DFT results

Within r2SCAN with HSE06 band edges, Zn on Cu's site in Cu3N in Pm-3m is found to have a (+/0) thermodynamic transition level above the valence band edge of 0.85 eV and a (+/0) thermodynamic transition level below the conduction band edge of 0.02 eV.